{"formula": "bismuthinite (bismuth sulphide)", "sg": "Pnma, #62", "expt.": "bulk modulus = 36.6 GPa", "xc": "HSEsol, Reuss's bound, as under hydrostatic pressure", "compression modulus [GPa]": 30}
{"formula": "MnNb2O6", "sg": "Pbcn", "xc": "r2SCAN+D3", "remark": "D3 may have made this false", "spin moment per Mn atom [μ_B]": 4.11}